Simulation summary

Compound & System & Theory & Remark & Result \\
\hline
amorphous SiO2 with 4.1 OH per nm² & reaction O-H* + Mo(cht)(CO)3 → O-Mo(CO)3(cht·H)* (Mo(cht)(CO)3 = tricarbonyl(cycloheptatriene)molybdenum) at a full inhibitor layer of bis(dimethylamino)dimethylsilane (bound by SiMe2(NMe2)2 + H* → SiC4H12N* + C2H7N; 2.1 per nm²), less one molecule per cell,, 1.45 nm² cell & ωB97M-V//r2SCAN+rVV10 & not checked against measurements; one patch of a glass that a learned potential made; the reference layer relaxed to a lower form; the slab has a lower form & adsorbed-product state energy with respect to the isolated reactants -0.44 eV \\
the reaction HCOOH* → COOH* + H* on W(110) & - & r2SCAN+rVV10//rev-vdW-DF2 & not checked against measurements & Δ_rE for separately adsorbed species -0.53 eV \\